Lu2Br5 in P2_1/m, uniaxial strain ∥ [010]: -3% by HISS (remark: doubtful: the average over energy may be far from the value at the Fermi level itself, and can even change the other way) → density of states within about 0.4 eV of the Fermi level 0.338 states/eV per atom